DFT results

| Crystal | Space group | Theory | Result | experimental value |
|---|---|---|---|---|
| Zr2HfCl6 | Cm, No. 8 | r²SCAN+rVV10 | volumetric mass density 5.00 g/cm3; decomposition energy ΔE_d (compound minus competing phases) 4 meV per atom; cohesive energy E_c 4.93 eV/atom | - |
| Zr3O4F4 | Cmmm, No. 65 | r2SCAN | volumetric mass density 4.50 g/cm3; cohesive energy E_c 6.76 eV/atom | - |
| NaLiTiSe3 | Cm | r2SCAN | volumetric mass density 3.97 g/cm3; decomposition energy ΔE_d (compound minus competing phases) 28 meV per atom; cohesive energy E_c 3.82 eV/atom | - |
| AlZn2Na2As3 | P63mc, No. 186 | PBE | volumetric mass density 3.99 g/cm3; decomposition energy ΔE_d (compound minus competing phases) 0 meV per atom; cohesive energy E_c 2.53 eV/atom | - |
| Ga2NaGe2 | P-3m1, No. 164 | PBE | volumetric mass density 4.43 g/cm3; decomposition energy ΔE_d (compound minus competing phases) 58 meV per atom; cohesive energy E_c 2.81 eV/atom; density of states at the Fermi level 0.28 per eV per atom | - |
| Rh3TlSn2 | P6/mmm | r2SCAN | volumetric mass density 10.49 g/cm3; decomposition energy ΔE_d (compound minus competing phases) -31 meV per atom; cohesive energy E_c 4.53 eV/atom; density of states at the Fermi level 0.42 per eV per atom | - |
| Ru3NbB | Pm-3m, No. 221 | r2SCAN | volumetric mass density 10.19 g/cm3; decomposition energy ΔE_d (compound minus competing phases) 98 meV per atom; cohesive energy E_c 6.60 eV/atom; density of states at the Fermi level 0.28 per eV per atom | - |
| cubic LaH2 | - | r2SCAN | volumetric mass density 5.15 g/cm3; decomposition energy ΔE_d (compound minus competing phases) -17 meV per atom; cohesive energy E_c 3.60 eV/atom; density of states at the Fermi level 0.30 per eV per atom | density = 5.14 g/cm³ (fcc) |